First-principles data

We ran DFT-r2SCAN on a neutral Cu vacancy in Cu3Si (Pm-3m) (Cu-rich) and found that its energy of formation is 0.76 eV. When the (210) surface plane of FeB-type HfSi (terminated by Si over Hf) is calculated with DFT-r2SCAN, the work function Φ is 4.16 eV. We ran DFT-r2SCAN on a neutral O vacancy in La2O2(SO4) (C2/c) (site 8f at 0.09 0.37 0.79, O-rich) and found that its defect formation energy without geometry optimisation is 3.43 eV and its net magnetic moment change Δμ is 0.0 μB. When a rhodium atom occupying a tungsten lattice site (Rh_W) in 2H-WSe₂ is calculated with r²SCAN+rVV10 with HSE06 band edges, the (+/0) CTL above the VBM is 0.57 eV, the (+/0) CTL below the CBM is 0.93 eV, the (0/−) CTL above the VBM is 0.77 eV, the (0/−) CTL below the CBM is 0.73 eV, the (−/2−) CTL above the VBM is 1.39 eV and the (−/2−) CTL below the CBM is 0.11 eV.